Simulation summary

formula	symmetry	method	result
Tl₂Ag₂ThS₄	C2/m	r2SCAN+rVV10	hole effective mass along b 0.79 m_e; effective hole mass along a direction 16° from the a axis 3.4 m_e; valence-band hole effective mass at an angle of 16° to the reciprocal axis c* 6.6 m_e
Rb₂PuSnSe₄	P2/m	r2SCAN+rVV10	E_f -1.3 eV atom⁻¹
PdGaAl₄	I4₁/amd	r²SCAN	imaginary dielectric function ε_2 (interband only) at 3 eV 27; imaginary dielectric function ε_2 (interband only) at 5 eV 5.6
HfZrTiNi₄As₄	Pm	r²SCAN	E_f -0.8 eV atom⁻¹
MnNiAs	Pnma	r²SCAN	spontaneous magnetization 1.12 T; spin polarisation at the Fermi level 78 %
Y₂Ir₃Ge	R3̄m	r²SCAN	450 nm reflectance 53 %; 550 nm reflectance 59 %; 633 nm reflectance 57 %; 650 nm reflectance 57 %
Ba₄Ag₂Au	C2/m	r²SCAN	C44 14.3 GPa; C55 12.1 GPa; C66 10.1 GPa; C15 -3.1 GPa; C25 2.0 GPa; C35 -0.7 GPa
La₂Y₃In	Cmmm	r²SCAN	E_f -0.2 eV atom⁻¹
La₂YBi₃	Immm	r2SCAN+rVV10	lanthanum 5d density of states at the Fermi energy per eV per lanthanum atom 0.11; lanthanum 4f density of states at the Fermi energy per eV per lanthanum atom 0.027; yttrium 4d density of states at the Fermi energy per eV per yttrium atom 0.089; bismuth 6s density of states at the Fermi energy per eV per bismuth atom 0.00; bismuth 6p density of states at the Fermi energy per eV per bismuth atom 0.074
HgSiSe3	P-1	r2SCAN+rVV10	energy above the convex hull 31 meV/atom; energy of cohesion 3.11 eV atom⁻¹; density ρ 5.76 g/cc; spin-orbit-corrected formation energy per atom -0.380 eV atom⁻¹
Yb3TlN	Pm-3m	r²SCAN	L* value 65; a* 2; colour coordinate b* -5; colour coordinate C* (CIELAB) 5
Tl₂Sr₃Cl₈	C2/m	r2SCAN+rVV10	energy above the convex hull 99 meV/atom; energy of cohesion 3.93 eV atom⁻¹; density ρ 3.48 g/cc; spin-orbit-corrected formation energy per atom -2.284 eV atom⁻¹
Rb3Cu2F7	I4/mmm	r2SCAN+U	mean atomic volume 16 A^3/atom
CaPtGe₂	Cmcm	r²SCAN	450 nm reflectance 43 %; 550 nm reflectance 47 %; 633 nm reflectance 49 %; 650 nm reflectance 50 %
Mn2Fe3Al3	Immm	r²SCAN	shear modulus μ 47.5 GPa; Young's modulus (Y) 126 GPa; Poisson's coefficient ν 0.32; density ρ 5.66 g/cc; hydrostatic bulk modulus 118 GPa; universal anisotropy index (5G_V/G_R + K_V/K_R − 6) 22
Cu2V3Sb(PO4)6	P1	r2SCAN+U	mean atomic volume 12 A^3/atom